DFT results

Within PBE0-D3(BJ), gaseous [InCl2(NEtMe)]2 is found to have an electric dipole moment of 0.90 D, a highest occupied molecular orbital (HOMO) energy of -7.95 eV, a calculated HOMO–LUMO gap of 6.15 eV, a zero point energy of 598.2 kJ/mol, a S⦵(298 K) of 652 J/(mol K) and an ω of the strongest IR band (harmonic) of 375 1/cm.